| formula | space group | case | functional | remark | result |
|---|---|---|---|---|---|
| cubic ZrC | Fm-3m | Rh impurity, Δμ_i ≤ 0 and vacancy E_f ≥ 0 as the only bounds on the rich limits, no limits from other compounds | PBEsol on r²SCAN geometries | not checked against measurements | Q_int (equilibrium, Zr-rich, from the most stable site) 4.39 eV; Q_int (equilibrium, C-rich, from the most stable site) 5.22 eV |
| Ni2Si | Pnma | dissolved Fe, rich limits set by the pure elements or spontaneous vacancies, ignoring other compounds | PBEsol on r²SCAN geometries | not checked against measurements | Q_int (equilibrium, Ni-rich, from the most stable site) 4.17 eV; Q_int (equilibrium, Si-rich, from the most stable site) 4.78 eV |
| Pd2Si | P-62m | dissolved Ti, rich limits set by the pure elements or spontaneous vacancies, ignoring other compounds | optB86b-vdW on r²SCAN geometries | not checked against measurements | Q_int (equilibrium, Pd-rich, from the most stable site) 4.06 eV; Q_int (equilibrium, Si-rich, from the most stable site) 3.45 eV |